Computed values

| Crystal | Space group | System | Theory | Remark | top zone-centre optical mode [1/cm] |
|---|---|---|---|---|---|
| MgTaCo2 | #123 | +0.8% biaxial strain in the (001) plane | DFT (PBEsol) | without LO-TO splitting | 318 |